crystal  case  method  remark  ΔEB(O 1s, initial state) with respect to the pristine-film O average [eV]  ΔEB(O 1s, initial state) with respect to the same site in the defect-free cell [eV]
amorphous In-Zn-O with In:Zn = 1:3  O atom (bonded to 4 Zn; 3.57 Å from the defect) at an O vacancy (charge +2; the missing O was bonded to 1 In and 2 Zn; nearest metals Zn at 2.2 Å, In at 2.2 Å, Zn at 2.2 Å, Zn at 2.5 Å and Zn at 2.8 Å)  r²SCAN  not checked against measurements; a learned potential made the glass; without the cell's charged background, about 0.2 eV higher per unit of positive charge; with the core hole its sign may differ  -0.01  -0.19
amorphous Ga-Zn-O with Ga:Zn = 5:1  O atom (bonded to 2 Ga and 1 Zn; 3.71 Å from the defect) at interstitial H (charge +1; as a hydroxyl; nearest metals Ga at 2.3 Å, Zn at 2.3 Å, Ga at 2.7 Å, Ga at 3.0 Å and Ga at 3.6 Å)  r²SCAN  not checked against measurements; a learned potential made the glass; without the cell's charged background, about 0.2 eV higher per unit of positive charge; with the core hole its sign may differ  -0.11  -0.24
In-Ga-Zn oxide (amorphous, 2:1:1 metal atomic ratio)  O atom (neighbours Ga at 1.84 Å (which has 4 O), Ga at 1.90 Å (4 O), In at 2.14 Å (5 O); 2.1 Å from the defect) at an O vacancy (charge +2; the missing O was bonded to 1 In, 2 Ga and 1 Zn; nearest metals In at 1.9 Å, Ga at 2.2 Å, Zn at 2.2 Å, Ga at 2.3 Å and Zn at 2.9 Å)  r²SCAN  not checked against measurements; a learned potential made the glass; without the cell's charged background, about 0.2 eV higher per unit of positive charge; with the core hole its sign may differ  0.53  0.71
amorphous Ga2O3 (a-Ga2O3)  O atom (bonded to 4 Ga; 3.75 Å from the defect) at an O vacancy (charge 0; the missing O was bonded to 3 Ga; nearest metals Ga at 1.6 Å, Ga at 1.7 Å, Ga at 1.8 Å, Ga at 3.2 Å and Ga at 3.4 Å)  r²SCAN  not checked against measurements; a learned potential made the glass; with the core hole its sign may differ  0.51  0.03
amorphous Ga-Zn-O with Ga:Zn = 1:5  O atom (bonded to 1 Ga and 2 Zn; 2.74 Å from the defect) at an O vacancy holding one H (charge -1; as H on metal; the missing O was bonded to 4 Zn; nearest metals Zn at 1.6 Å, Zn at 1.8 Å, Zn at 2.1 Å, Zn at 2.3 Å and Zn at 3.1 Å)  r²SCAN  not checked against measurements; a learned potential made the glass; it may ionize in a larger cell; metals trap two of the electrons, and in HSE06 such forms are almost never as stable as charge +1; without the cell's charged background, about 0.2 eV higher per unit of positive charge; with the core hole its sign may differ  -0.35  -0.14
amorphous In-Ga oxide (In:Ga = 1:2)  O atom (bonded to 3 Ga; 3.98 Å from the defect) at interstitial H (charge -1; as a hydroxyl; nearest metals Ga at 2.5 Å, Ga at 2.5 Å, Ga at 2.5 Å, Ga at 2.6 Å and In at 2.8 Å)  r²SCAN  not checked against measurements; a learned potential made the glass; metals trap two of the electrons, and in HSE06 such forms are almost never as stable as charge +1; includes a lasting rearrangement of the glass; without the cell's charged background, about 0.2 eV higher per unit of positive charge; with the core hole its sign may differ  -0.12  0.15
amorphous In-Ga-Zn oxide (In:Ga:Zn = 2:1:2)  O atom (bonded to 1 Ga and 2 Zn; 3.44 Å from the defect) at an O vacancy (charge 0; the missing O was bonded to 2 In and 1 Zn; nearest metals In at 1.7 Å, In at 1.9 Å, Zn at 2.0 Å, Zn at 2.9 Å and Ga at 3.6 Å)  r²SCAN  not checked against measurements; a learned potential made the glass; with the core hole its sign may differ  0.06  0.02
amorphous In-Zn oxide (In:Zn = 1:2)  O atom (bonded to 1 In and 3 Zn; to 4 Zn without the defect; 3.24 Å from the defect) at interstitial H (charge -1; as a hydroxyl; nearest metals Zn at 2.4 Å, Zn at 2.4 Å, In at 2.6 Å, In at 2.7 Å and Zn at 2.7 Å)  r²SCAN  not checked against measurements; a learned potential made the glass; it may ionize in a larger cell; metals trap two of the electrons, and in HSE06 such forms are almost never as stable as charge +1; includes a lasting rearrangement of the glass; without the cell's charged background, about 0.2 eV higher per unit of positive charge; with the core hole its sign may differ  -0.42  -0.16
amorphous In-Ga-Zn oxide (In:Ga:Zn = 1:3:6)  O atom (bonded to 1 In and 3 Zn; 2.82 Å from the defect) at interstitial H (charge +1; as a hydroxyl; nearest metals Zn at 2.4 Å, Zn at 2.4 Å, Zn at 2.6 Å, Ga at 2.8 Å and Zn at 2.8 Å)  r²SCAN  not checked against measurements; a learned potential made the glass; includes a lasting rearrangement of the glass; without the cell's charged background, about 0.2 eV higher per unit of positive charge; with the core hole its sign may differ  -0.17  0.17
amorphous In-Ga-O with In:Ga = 1:5  O atom (bonded to 1 In and 2 Ga; 2.59 Å from the defect) at an O vacancy holding one H (charge +1; as H on metal; the missing O was bonded to 4 Ga; nearest metals Ga at 1.9 Å, Ga at 2.2 Å, Ga at 2.3 Å, Ga at 2.5 Å and Ga at 3.3 Å)  r²SCAN  not checked against measurements; a learned potential made the glass; without the cell's charged background, about 0.2 eV higher per unit of positive charge; with the core hole its sign may differ  0.54  0.22
amorphous Ga-Zn-O with Ga:Zn = 2:1  O atom (bonded to 3 Ga and 1 Zn; 3.11 Å from the defect) at an O vacancy holding two H (charge +2; as one H on metal and a hydroxyl; the missing O was bonded to 2 Ga and 1 Zn; nearest metals Ga at 1.7 Å, Zn at 2.0 Å, Ga at 2.5 Å, Zn at 2.9 Å and Ga at 3.1 Å)  r²SCAN  not checked against measurements; a learned potential made the glass; includes a lasting rearrangement of the glass; without the cell's charged background, about 0.2 eV higher per unit of positive charge; with the core hole its sign may differ  -0.20  -0.12
In-Ga-Zn oxide (amorphous, 2:3:1 metal atomic ratio)  O atom (bonded to 1 In, 2 Ga and 1 Zn; 3.01 Å from the defect) at an O vacancy (charge 0; the missing O was bonded to 2 In and 1 Ga; nearest metals Ga at 1.5 Å, In at 1.7 Å, In at 2.5 Å, Ga at 2.8 Å and Zn at 3.1 Å)  r²SCAN  not checked against measurements; a learned potential made the glass; with the core hole its sign may differ  0.96  -0.09